Computed values

We ran r2SCAN on tetragonal Y2TaPt9 (P4/mmm) and found that its lattice constant a is 4.050 Å and its lattice constant c is 12.18 Å.
When orthorhombic cadmium metastannate (Pnma) is calculated with OFR2 (remark: doubtful: it includes the strain energy of another functional's geometry), the energy of formation is -1.53 eV per atom.
We ran r2SCAN on the (11-20) surface of Sr3NBi (P63/mmc) (10.9 Å film) and found that its work function is 2.41 eV.
We ran r2SCAN on tetragonal Ba2LiAg3Ge4 (P-4m2) and found that its density is 6.463 g/cm³, its mean distance to the nearest neighbour is 2.842 Å, its lattice constant a is 4.610 Å, its lattice constant c is 10.83 Å and its mean distance from Ge to its 4 nearest neighbours is 2.682 Å.
We ran GAM on a (100)-oriented surface of tetragonal LaAg2Al2 (P4/nmm) (slab thickness = 13.2 Å) and found that its theoretical band gap is 0.00 eV.
We ran PBEsol+DMFT on a Co substitutional on Fe in tetragonal Fe2TlSe2 (I4/mmm) (sublattice concentration 1/10) and found that its largest lasting moment of a d shell in the paramagnet is 2.817 μB and its largest instantaneous moment of a d shell is 2.953 μB.
When orthorhombic CoNi2B (Cmcm) is calculated with HSE06 (remark: doubtful: it includes the strain energy of another functional's geometry), the energy of formation is -0.15 eV per atom.
When a (110)-oriented surface of orthorhombic Ag2GeS2Se (Cmc2_1) (slab thickness = 18.0 Å) is calculated with LDA, the electron affinity is 4.96 eV.
We ran PBEsol on the (111) surface of Pd6BBi2 (Fm-3m) (4.8 Å film) (remark: doubtful) and found that its density of states within about 0.2 eV of the Fermi level is 0.716 states/eV per atom.
We ran HSE06+D3 on a free-standing 2D crystal of rhombohedral NbPo2H (R3m) (thickness 1 layer) and found that its electron affinity is 3.09 eV.
We ran HSE06+D3(BJ) on a sheet of HfZrS2Te2 (Cm) (1 layer) and found that its ionization potential is 5.29 eV.
When a (100)-oriented surface of tetragonal HfNbPd (P4/nmm) (slab thickness = 5.1 Å) is calculated with r2SCAN, the surface energy is 2.28 J/m².
When a (010)-oriented surface of monoclinic B4PAs2Sb (Cm) (slab thickness = 8.5 Å) is calculated with PBEsol+D3(BJ) (remark: doubtful: it includes the strain energy of another functional's geometry), the surface energy is 1.95 J/m².
When Sr4HfTi3O11 (Pm) is calculated with r²SCAN+D3(BJ)-ATM (remark: doubtful: it includes the strain energy of another functional's geometry), the energy of mixing from Sr4Ti4O11 and Sr4Hf4O11 in the Pmm2 structure is 4.866 meV/atom.
When a neutral P vacancy defect (next to 3 Al and 3 In) in rhombohedral ordered In0.75Al0.25P (R-3m) (calculated in a cell of 32 atoms) is calculated with PBEsol, the density of states within about 0.4 eV of the Fermi level is 0.352 states/eV per atom.
We ran HSE06 on the (110) surface of Ir5Pt (P4/mmm) (5.8 Å film) and found that its theoretical band gap is 0.00 eV.
When a Sr substitutional on La in hexagonal lanthanum yttriate (P-6m2) (sublattice concentration 1/6) is calculated with HSE06, the theoretical widest gap near the Fermi level is 3.316 eV and the theoretical gap between filled and empty levels is 0.000 eV.
When a Fe substitutional on Au in A15 V3Au (sublattice concentration 1/8) is calculated with rev-vdW-DF2, the density of states within about 0.4 eV of the Fermi level is 1.363 states/eV per atom.
We ran r2SCAN on orthorhombic NbVMoAl (Ama2) and found that its volume is 15.5 Å³ per atom.
We ran PET-OMat-S (machine-learned potential) on cubic ordered Mg0.75Cd0.25Te (Pm-3m) and found that its bulk modulus is 45 GPa.
When a Ti substitutional on P in monoclinic SrSnP2O8 (C2/m) (sublattice concentration 1/6) is calculated with HSE06, the theoretical widest gap near the Fermi level is 3.354 eV, the theoretical gap between filled and empty levels is 2.501 eV, the net spin moment of the cell is 1 μB and the largest spin moment on one atom is 0.815 μB. When undoped SrSnP2O8 (phase not stated) is measured, the optical gap is 3.76 eV (UV absorption edge, UV-Vis absorption).
When a neutral Se vacancy (site 6 of 6) in a sheet of ScBiSb2Se6 (20-atom cell) is calculated with HSE06 (remark: doubtful), the electron affinity is 4.22 eV.
When a P substitutional on O (site 1 of 4) in monoclinic Rb2Se2O7 (C2/c) (sublattice concentration 1/28) is calculated with PBEsol, the net spin moment of the cell is 1 μB and the largest spin moment on one atom is 0.491 μB.
We ran GFN1-xTB (tight binding) on B3AlNAs3 (Amm2) and found that its volume is 12.7 Å³ per atom.
We ran r²SCAN+D3(BJ) on the (100) surface of BeZnS2 (Pna21) (15.5 Å film) and found that its ionization potential is 6.44 eV.
We ran HSE06 on SrCaRuH6 (F-43m) and found that its volume is 11.2 Å³ per atom.
We ran HSE06 on orthorhombic ordered Ba0.25Sr0.75Se0.75Te0.25 (Immm) and found that its elastic Debye temperature is 235.3 K.
We ran vdW-DF-cx on a neutral Sn antisite on the Ni site (site 1 of 3) in tetragonal Sr2Ni4SnSb3 (P-4m2) (calculated in a cell of 30 atoms) and found that its density of states within about 0.4 eV of the Fermi level is 0.533 states/eV per atom.
We ran optPBE-vdW on cubic uranium monoantimonide (Fm-3m) and found that its largest spin moment on one atom is 2.387 μB. In the lab, USb (Fm-3m) shows an ordered moment of 2.82 μB (rock-salt, for U, neutron scattering).
We ran LDA on a (001)-oriented surface of tetragonal Sc2N (I4_1/amd) (slab thickness = 4.7 Å) and found that its work function is 2.30 eV.
When a (111) film of K2VBr6 (about 12 Å thick (on the ordered crystal's own axes), with Ag for the outermost K) is calculated with PBEsol, the mean distance to the nearest neighbour is 2.581 Å, the height between the outermost atoms is 8.916 Å and the distance from a replaced site to the nearest atom of the rest of the film is 2.592 Å.
When a (001)-oriented surface of simple cubic polonium (slab thickness = 9.9 Å) is calculated with PBEsol, the work function is 4.33 eV.